Calculations on the (110) surface of Sr2CaAu (space group Pnma) (9.4 Å film) with HSE06 hybrid DFT yield a density of states within about 0.2 eV of the Fermi level of 0.699 states/eV per atom.

Calculations on the (11-20) surface of BaPd2Au intermetallic (space group R-3m) (4.6 Å film) with SCAN+rVV10 yield a density of states within about 0.2 eV of the Fermi level of 0.506 states/eV per atom.

With mBEEF, we obtain for the (001) surface of VRh (space group P2/m) (19.5 Å film) a density of states within about 0.2 eV of the Fermi level of 0.870 states/eV per atom.

With BEEF-vdW, we obtain for the (100) surface of CaMnRuSi2 (space group I-4m2) (7.9 Å film) a density of states within about 0.2 eV of the Fermi level of 0.622 states/eV per atom, a spin polarisation near the Fermi level of -32.65 % and a largest spin moment on one atom of 3.352 μB.